[r²SCAN] Fe5Co3B4 [Cm], neutral vacant B site (next to 2 B, 1 Co and 7 Fe), 36-atom supercell, referenced to the pure elements: energy of formation = 1.38 eV
[SevenNet-0 (machine-learned potential)] Ti2NbSi2 [P4/mbm], neutral vacant Si site, 30-atom supercell, referenced to the pure elements: energy of formation = 2.81 eV
[PET-OMat-S (machine-learned potential)] Zr2CoNi9 [P4/mmm], neutral vacant Ni site (site 1 of 4), 48-atom supercell, referenced to the pure elements: energy of formation = 1.78 eV
[r²SCAN+SOC] ZrTi3Pt4Si4 [Pm], neutral vacant Ti site (site 1 of 3), 24-atom supercell, referenced to the pure elements: energy of formation = 3.02 eV
[r²SCAN+rVV10] CrHfCN [P3m1], neutral Hf antisite on the Cr site (site 1 of 3), 48-atom supercell, referenced to the pure elements (remark: doubtful: it includes the strain energy of another functional's geometry): energy of formation = -2.31 eV
[MACE-MPA-0 (machine-learned potential)] GeSi9C2 [Pmm2], neutral vacant Si site (site 9 of 9), 48-atom supercell, referenced to the pure elements (remark: doubtful: it relaxed to a cell whose proportions differ from the given one's by over 8%): energy of formation = 0.20 eV
[HSE] TiGeO4 [Cm], neutral vacant O site (site 1 of 8), 36-atom supercell, referenced to the pure elements: energy of formation = 4.24 eV
[PET-MAD-S 1.6 (machine-learned potential)] Ba2MgPd4Sb3 [P-4m2], neutral vacant Pd site (site 1 of 3), 40-atom supercell, referenced to the pure elements: energy of formation = 1.13 eV
[LAK] MgScAu4Al2 [R-3m], neutral vacant Au site (next to 4 Al, 6 Au, 1 Mg and 3 Sc), 32-atom supercell, referenced to the pure elements (remark: doubtful: it includes the strain energy of another functional's geometry): energy of formation = 0.40 eV
[LDA] CdGa4Bi4S [Cm], neutral vacant Bi site (site 3 of 4), 30-atom supercell, referenced to the pure elements (remark: doubtful: it includes the strain energy of another functional's geometry): energy of formation = 1.88 eV
[r²SCAN+rVV10] Nb2VCN2 [P3m1], neutral V vacancy (next to 6 N), 48-atom cell, from the pure elements (remark: doubtful: it includes the strain energy of another functional's geometry): energy of formation = 2.56 eV
[mBEEF] Na2ThF6 [P-31m], neutral vacant F site, 27-atom supercell, referenced to the pure elements (remark: doubtful: it includes the strain energy of another functional's geometry): energy of formation = 6.82 eV
[GGA-PBEsol] W3GaAl3Ge2 [C2], neutral vacant Al site (next to 3 Ga, 2 Ge and 5 W), 27-atom supercell, referenced to the pure elements: energy of formation = 2.93 eV
[r²SCAN] FeMnAl2 [P4/mmm], neutral vacant Fe site, 32-atom supercell, referenced to the pure elements (remark: doubtful: the cells may be in different spin or electronic states, so their differences needn't come from the stated change): energy of formation = -1.31 eV
[r²SCAN+D4] Mg2CdZn5O8 [P3m1], neutral Cd vacancy, 64-atom cell, from the pure elements (remark: doubtful: a reported test of magnetic order or of stability may not show what is said of it): energy of formation = 4.53 eV
[SevenNet-l3i5 (machine-learned potential)] Zn5Se2Te3 [Imm2], neutral Li interstitial, 30-atom cell, from the pure elements: energy of formation = -1.01 eV
[GGA-PBEsol] SnSi7Ge8 [P3m1], neutral O at an interstitial site, 32-atom supercell, referenced to the pure elements: energy of formation = -2.19 eV
[r²SCAN] MgAc2O4 [I4/mmm], neutral vacant Mg site, 35-atom supercell, referenced to the pure elements: energy of formation = 8.61 eV
[MACE-MPA-0 (machine-learned potential)] Mg4IrCu [P4/mmm], neutral C at an interstitial site, 24-atom supercell, referenced to the pure elements: energy of formation = 1.59 eV
[HSE] FeNiSnO4 [Imma], neutral Ni antisite on the Sn site, 28-atom supercell, referenced to the pure elements (remark: doubtful: it includes the strain energy of another functional's geometry): energy of formation = 0.33 eV
[PET-OMat-S (machine-learned potential)] Pd2Si [P4/nmm], neutral vacant Si site, in the silicon-rich limit, using a cell of 24 atoms: energy of formation = 2.25 eV
[HSE] CdHg2Te3 [Pmm2], neutral vacant Hg site (site 3 of 3), 24-atom supercell, referenced to the pure elements (remark: doubtful: it includes the strain energy of another functional's geometry): energy of formation = 2.59 eV
[r²SCAN+SOC] SrAg6As2 [P4/mmm], neutral vacant Sr site, 36-atom supercell, referenced to the pure elements (remark: doubtful: it includes the strain energy of another functional's geometry): energy of formation = 3.91 eV
[TM] Ir3Ni5Si8 [Cm], neutral vacant Ni site (next to 2 Ir, 2 Ni and 6 Si), 32-atom supercell, referenced to the pure elements (remark: doubtful: it includes the strain energy of another functional's geometry): energy of formation = 2.53 eV
[LDA] CaGeO3 [R-3], neutral vacant Ge site, 40-atom supercell, referenced to the pure elements (remark: doubtful: it includes the strain energy of another functional's geometry): energy of formation = 11.96 eV
[r²SCAN] Rb5Hg19 [I4/m], neutral vacant Rb site (17-fold site), in the rubidium-rich limit, using a cell of 24 atoms: energy of formation = 1.63 eV
[GGA-PBEsol] IrCuIn4 [Fmmm], neutral In antisite on the Ir site, 24-atom supercell, referenced to the pure elements (remark: doubtful): energy of formation = 1.24 eV
[r²SCAN] TiFe3Al2 [P4/mmm], neutral vacant Al site, 24-atom supercell, referenced to the pure elements (remark: doubtful: it includes the strain energy of another functional's geometry): energy of formation = 2.64 eV
[r²SCAN] La2Pt3PdSn2 [P3m1], neutral vacant Pd site, 32-atom supercell, referenced to the pure elements: energy of formation = 0.85 eV
[OFR2] Hf3SSeTe4 [P3m1], neutral vacant Hf site (next to 3 S), 36-atom supercell, referenced to the pure elements (remark: doubtful: it includes the strain energy of another functional's geometry): energy of formation = 4.77 eV
[HSE] Sr3Fe2SnO9 [P-3], neutral vacant Fe site, 45-atom supercell, referenced to the pure elements (remark: doubtful: it includes the strain energy of another functional's geometry): energy of formation = 9.20 eV
[PET-OMAD-S (machine-learned potential)] HfTa3C2 [P63/mmc], neutral vacant Hf site, 48-atom supercell, referenced to the pure elements: energy of formation = 2.83 eV